neutral Rh atom interacting with a neutral Ag atom in vacuum, lowest-energy state found, with respect to the isolated atoms / scalar-relativistic ωB97M-V (remark: not checked against measurements) / interaction energy at a separation of 1.4 Å 37.54 eV / interaction energy at a separation of 1.5 Å 23.89 eV / interaction energy at a separation of 1.6 Å 15.07 eV / interaction energy at a separation of 1.8 Å 5.559 eV / interaction energy at a separation of 2 Å 1.115 eV / interaction energy at a separation of 2.2 Å -0.867 eV
an isolated pair of neutral He and Pb atoms, lowest electronic state found, relative to the separate atoms / scalar-relativistic Hartree-Fock (remark: not checked against measurements; lacks spin-orbit coupling, which matters here) / interaction energy at a separation of 2 Å 0.668 eV / interaction energy at a separation of 2.2 Å 0.330 eV / interaction energy at a separation of 2.4 Å 0.162 eV / interaction energy at a separation of 2.6 Å 0.078 eV
an isolated pair of neutral Ru and Au atoms, lowest electronic state found, relative to the separate atoms / scalar-relativistic Hartree-Fock (remark: not checked against measurements) / interaction energy at a separation of 0.9 Å 431.7 eV / interaction energy at a separation of 1 Å 264.1 eV / interaction energy at a separation of 1.1 Å 165.5 eV / interaction energy at a separation of 1.2 Å 106.2 eV / interaction energy at a separation of 1.3 Å 69.94 eV / interaction energy at a separation of 1.4 Å 46.61 eV
neutral Ni atom interacting with a neutral Os atom in vacuum, lowest-energy state found, with respect to the isolated atoms / scalar-relativistic ωB97M-V (remark: not checked against measurements) / interaction energy at a separation of 0.8 Å 411.2 eV / interaction energy at a separation of 0.9 Å 238.8 eV
neutral Sn atom interacting with a neutral Tl atom in vacuum, lowest-energy state found, with respect to the isolated atoms / scalar-relativistic r2SCAN (remark: not checked against measurements; lacks spin-orbit coupling, which matters here) / interaction energy at a separation of 1.2 Å 145.2 eV / interaction energy at a separation of 1.3 Å 93.78 eV / interaction energy at a separation of 1.4 Å 60.72 eV / interaction energy at a separation of 1.5 Å 39.38 eV / interaction energy at a separation of 1.6 Å 25.46 eV / interaction energy at a separation of 1.8 Å 10.25 eV
neutral N atom interacting with a neutral Au atom in vacuum, lowest-energy state found, with respect to the isolated atoms / scalar-relativistic Hartree-Fock (remark: not checked against measurements) / interaction energy at a separation of 0.2 Å 8666.2 eV / interaction energy at a separation of 0.25 Å 5358.6 eV / interaction energy at a separation of 0.3 Å 3495.0 eV / interaction energy at a separation of 0.35 Å 2346.8 eV / interaction energy at a separation of 0.4 Å 1631.8 eV / interaction energy at a separation of 0.45 Å 1170.9 eV
neutral Ar atom interacting with a neutral W atom in vacuum, lowest-energy state found, with respect to the isolated atoms / scalar-relativistic ωB97M-V (remark: not checked against measurements) / interaction energy at a separation of 0.3 Å 7718.3 eV / interaction energy at a separation of 0.35 Å 5158.5 eV / interaction energy at a separation of 0.4 Å 3561.2 eV / interaction energy at a separation of 0.45 Å 2502.3 eV / interaction energy at a separation of 0.5 Å 1794.5 eV / interaction energy at a separation of 0.6 Å 990.5 eV
neutral H atom interacting with a neutral K atom in vacuum, lowest-energy state found, with respect to the isolated atoms / scalar-relativistic MP2 (remark: not checked against measurements) / interaction energy at a separation of 1.3 Å 2.604 eV / interaction energy at a separation of 1.4 Å 1.408 eV / interaction energy at a separation of 1.5 Å 0.492 eV / interaction energy at a separation of 1.6 Å -0.198 eV / interaction energy at a separation of 1.8 Å -1.065 eV
an isolated pair of neutral S and Os atoms, lowest electronic state found, relative to the separate atoms / scalar-relativistic LDA (remark: not checked against measurements) / interaction energy at a separation of 0.3 Å 7114.9 eV / interaction energy at a separation of 0.35 Å 4762.7 eV / interaction energy at a separation of 0.4 Å 3297.2 eV / interaction energy at a separation of 0.45 Å 2326.4 eV / interaction energy at a separation of 0.5 Å 1671.3 eV / interaction energy at a separation of 0.6 Å 918.9 eV
neutral Ga atom interacting with a neutral Y atom in vacuum, lowest-energy state found, with respect to the isolated atoms / scalar-relativistic LDA (remark: not checked against measurements) / interaction energy at a separation of 0.7 Å 582.7 eV / interaction energy at a separation of 0.8 Å 342.2 eV / interaction energy at a separation of 0.9 Å 212.6 eV / interaction energy at a separation of 1 Å 136.8 eV / interaction energy at a separation of 1.1 Å 89.35 eV / interaction energy at a separation of 1.2 Å 58.64 eV
neutral Mn atom interacting with a neutral Ir atom in vacuum, lowest-energy state found, with respect to the isolated atoms / scalar-relativistic PBE0 (remark: not checked against measurements) / interaction energy at a separation of 0.7 Å 710.1 eV / interaction energy at a separation of 0.8 Å 399.1 eV / interaction energy at a separation of 0.9 Å 231.5 eV
neutral F atom interacting with a neutral Mn atom in vacuum, lowest-energy state found, with respect to the isolated atoms / scalar-relativistic CCSD(T) (remark: not checked against measurements) / interaction energy at a separation of 0.4 Å 933.5 eV / interaction energy at a separation of 0.45 Å 653.4 eV / interaction energy at a separation of 0.5 Å 460.7 eV / interaction energy at a separation of 0.6 Å 240.0 eV / interaction energy at a separation of 0.7 Å 134.0 eV / interaction energy at a separation of 0.8 Å 79.75 eV
an isolated pair of neutral He and Cd atoms, lowest electronic state found, relative to the separate atoms / scalar-relativistic r2SCAN (remark: not checked against measurements) / interaction energy at a separation of 0.7 Å 78.83 eV / interaction energy at a separation of 0.8 Å 50.74 eV / interaction energy at a separation of 0.9 Å 33.20 eV / interaction energy at a separation of 1 Å 21.92 eV / interaction energy at a separation of 1.1 Å 14.64 eV / interaction energy at a separation of 1.2 Å 9.926 eV
neutral Ne atom interacting with a neutral Hf atom in vacuum, lowest-energy state found, with respect to the isolated atoms / scalar-relativistic CCSD(T) (remark: not checked against measurements; lacks spin-orbit coupling, which matters here) / interaction energy at a separation of 1.6 Å 5.813 eV / interaction energy at a separation of 1.8 Å 2.705 eV / interaction energy at a separation of 2 Å 1.344 eV / interaction energy at a separation of 2.2 Å 0.762 eV / interaction energy at a separation of 2.4 Å 0.478 eV / interaction energy at a separation of 2.6 Å 0.311 eV
neutral Ga atom interacting with a neutral Ag atom in vacuum, lowest-energy state found, with respect to the isolated atoms / scalar-relativistic r2SCAN (remark: not checked against measurements) / interaction energy at a separation of 0.7 Å 665.6 eV / interaction energy at a separation of 0.8 Å 407.9 eV / interaction energy at a separation of 0.9 Å 257.0 eV / interaction energy at a separation of 1 Å 163.4 eV / interaction energy at a separation of 1.1 Å 102.8 eV / interaction energy at a separation of 1.2 Å 63.92 eV
isolated neutral Ta–Ta atom pair, lowest-energy state found, with respect to the isolated atoms / scalar-relativistic ωB97M-V (remark: not checked against measurements) / interaction energy at a separation of 0.9 Å 435.2 eV / interaction energy at a separation of 1 Å 256.0 eV